DFT results

| Compound | Symmetry | System | Functional | Lattice parameter a [Å] | Length of lattice vector b [Å] | Lattice parameter c [Å] | Volumetric mass density [g/cc] | Mean nearest-neighbour distance [Å] | min. Nb–1NN distance [Å] |
|---|---|---|---|---|---|---|---|---|---|
| Mo2WNbS8 | Imm2, no. 44 | -1.5% biaxial strain parallel to (010) | PBE+D3(BJ) | 3.141 | 23.99 | 5.448 | 5.866 | 2.400 | 2.427 |